Computed values

orthorhombic YAgSeTe (Cmm2, no. 35) / DFT-HSE06 / calculated largest gap near E_F 1.380 eV / calculated occupied-unoccupied gap 1.380 eV
scheelite-type SrMoO4 (I41/a) / DFT-HSE06 / calculated largest gap near E_F 5.183 eV / calculated occupied-unoccupied gap 5.183 eV
Mg3ZnO4 (C2/c), neutral Zn-on-Mg antisite (site 2 of 2), 32-atom cell / DFT-HSE06 / calculated largest gap near E_F 4.801 eV / calculated occupied-unoccupied gap 4.801 eV
trigonal Cd5ZnSe3Te3 (P3m1, no. 156), neutral Vac_Se center (site 2 of 3), 36-atom cell / DFT-HSE06 / calculated largest gap near E_F 1.265 eV / calculated occupied-unoccupied gap 1.265 eV